{"formula": "CuGa10La2", "sg": "I4/mmm, tetragonal", "xc": "r²SCAN", "Cu NQCC (absolute value) [MHz]": 2.62, "Cu NQR frequency ν_NQR (highest line) [MHz]": 1.31}
{"formula": "CuPd2Sc3", "sg": "P-3m1, trigonal", "xc": "r²SCAN", "bulk elastic modulus [GPa]": 112}
{"formula": "Ca6Au2N3Cl", "sg": "P-3m1", "xc": "r²SCAN", "hull distance [meV atom⁻¹]": 12, "E_coh [eV/atom]": 4.13, "D_calc [g/cc]": 4.99, "ΔHf (incl. SOC) [eV/atom]": -1.193}
{"formula": "As2BaIn2O7", "sg": "R32, rhombohedral", "xc": "r2SCAN+SOC", "spin-orbit-induced spin splitting in the valence band [meV]": 2, "SOC-induced conduction-band spin splitting [meV]": 0.00}
{"formula": "Ge4Ru2Sm3", "sg": "C2/m, monoclinic", "xc": "r²SCAN", "modulus of rigidity [GPa]": 52.9, "elastic modulus (E) [GPa]": 136, "Poisson's ratio": 0.28, "D_calc [g/cc]": 8.45, "B [GPa]": 104, "A^U": 0.81}
{"formula": "C10H13NO2S", "sg": "P-1", "xc": "r2SCAN+rVV10", "me* at 10° from [01−1] [m0]": 3.2, "me* at 17° from [011] [m0]": 3.9}
{"formula": "Rh4Y3Zn", "sg": "R-3m, rhombohedral", "xc": "r²SCAN", "interband ε2 at 0.5 eV": 64, "interband ε2 at 0.75 eV": 41, "interband ε2 at 1 eV": 40, "interband ε2 at 1.25 eV": 32, "interband ε2 at 1.5 eV": 19, "interband ε2 at 2 eV": 12}
{"formula": "Cu3Nb2O12Ti2", "sg": "C2/m, monoclinic", "xc": "r²SCAN", "modulus of rigidity [GPa]": 111, "elastic modulus (E) [GPa]": 286, "Poisson's ratio": 0.29, "D_calc [g/cc]": 5.36, "B [GPa]": 229, "A^U": 0.41}
{"formula": "IrO9V3", "sg": "C2/c, monoclinic", "xc": "r²SCAN", "r²SCAN energy gap without spin-orbit interaction [eV]": 0.74}
{"formula": "BaBiF7Zn", "sg": "P21/c, monoclinic", "xc": "r²SCAN", "formation enthalpy [eV/atom]": -3.1}
{"formula": "CdZnSe2", "sg": "P3m1", "xc": "r2SCAN+rVV10", "average net Bader charge per Cd atom [e]": 0.80, "average net Bader charge per Zn atom [e]": 0.85, "average net Bader charge per Se atom [e]": -0.82}
{"formula": "As3PSc8Te4", "sg": "R-3m, rhombohedral", "xc": "r²SCAN", "(ρλ)_max (worst transport axis) [×10⁻¹⁶ Ω m²]": 43.8}
{"formula": "Ce5Ir4", "sg": "Pnma, orthorhombic", "xc": "r²SCAN", "Ce 5d PDOS at EF (states/eV/Ce atom)": 0.69, "Ce 4f PDOS at EF (states/eV/Ce atom)": 1.76, "Ir 5d PDOS at EF (states/eV/Ir atom)": 0.18}
{"formula": "YNi2Al3", "sg": "Cmcm", "xc": "r²SCAN", "wavelength at the reflectance minimum [nm]": 550, "reflectance R(λ_dip) [%]": 45}
{"formula": "CaF12Rb2Zn3", "sg": "R-3m, rhombohedral", "xc": "HSE", "theoretical band-gap energy [eV]": 0.0}
{"formula": "TaNbMoFe", "sg": "F-43m", "xc": "r²SCAN", "bare plasma frequency ωpl [eV]": 4.15, "root mean square (RMS) electron velocity on the Fermi surface [×10⁵ m/s]": 4.76, "ρλ [×10⁻¹⁶ Ω m²]": 15.1}